Computed values

crystal  space group  system  method  remark  result
InGaZnO4  P2/m  N on O's site next to Si on Ga's site, with its cations ordered, in its lowest form at each charge  HSE  not checked against measurements  (+/0) defect level above the top of the valence band 1.54 eV; pressure coefficient of the (+1/0) transition level relative to the valence band maximum -16 meV/GPa; pressure coefficient of the energy separation from the (+1/0) level up to the CBM 39 meV/GPa
the reaction CH3CH2CH* → CH3CH2C* + H* on N-terminated ε-TaN(10-11)  -  -  r2SCAN+rVV10//rev-vdW-DF2  not checked against measurements  energy of reaction with all species adsorbed separately -0.78 eV
pristine AlN(10-10)  -  surface Al atom (bonded to 3 N, and to O of the adsorbate; 0.1 Å above the adsorbate-free surface's top heavy atom) beside reacted iPrOH (split into C3H7O (on Al) and H (on N)), surface coverage 1.08 nm⁻²  HSE06 ΔSCF on r2SCAN+rVV10 geometries  its lab check passed, but had no case like this; other products may be lower  XPS chemical shift of Al 2p3/2 from the substrate component 0.37 eV
*CH2CHCHC → *CHCHCHC + *H over Ir(211)  -  -  harmonic transition-state theory on optB88-vdW//rev-vdW-DF2  the same calculation in rev-vdW-DF2 missed its lab check on barriers  log10 of the forward rate constant in s⁻¹ at 200 °C 8.3; log10 of the forward rate constant in s⁻¹ at 300 °C 9.1; log10 of the forward rate constant in s⁻¹ at 400 °C 9.6; 300 °C reverse rate constant per site at unit coverages, log10(k/s⁻¹) 6.0
wurtzite Al0.67Sc0.33N(0001) capacitor with short-circuited Mo(110) electrodes  -  8 cation layers, cation-ordered alloy with the minority species in zigzag chains, body-centered cubic Mo strained into lattice match with the film, sharp-interface monodomain model  PBEsol on r2SCAN+rVV10 geometries  not checked against measurements  out-of-plane electric field in the film (negative when opposite to the polarization) 2.0 MV/cm
SnO2 (P42/mnm) at a substitutional W doping level of 5.7×10²⁰/cm³ (2.08% of Sn positions)  -  neutral dopants in a periodic supercell, undoped r2SCAN lattice parameters, without SOC  LAK on r2SCAN geometries  the same calculation in HSE06 missed its lab check  rigid-band blue shift of the absorption edge of the undoped host at the same electron density 0.990 eV; electron optical mass (pristine host, rigid-band model, same carrier concentration) 0.350 m_0; unscreened Drude plasma frequency of the pure host with equivalent rigid-band electron doping 1.50 eV
splitting of a free GaFI2 molecule into neutral GaFI and I fragments  -  -  B2GP-PLYP-D3(BJ)//ωB97X-D3(BJ)  not checked against measurements  BDE at 0 K 2.86 eV
the gas-phase dissociative ionization e⁻ + TeCl(OEt) → TeCl + OEt⁺ (rearranged) + 2 e⁻  -  -  B2GP-PLYP-D3(BJ)//ωB97X-D3(BJ)  not checked against measurements  minimum energy thermochemically required for the reaction at 0 K 8.54 eV